With optB88-vdW, we obtain for a neutral W-on-Mo antisite defect (W(Mo)) in ordered W0.5Mo0.5S2 (No. 6) (36 atoms per supercell, pure elements as reference) (remark: doubtful: it includes the strain energy of another functional's geometry) a formation energy of 0.11 eV. Calculations on a neutral vacant C site (Va(C)) (site 4 of 5) in ordered Sn0.2Si0.8C (No. 160) (30 atoms per supercell, pure elements as reference) with DFT-PBEsol (remark: doubtful: it includes the strain energy of another functional's geometry) yield a formation energy of 4.13 eV.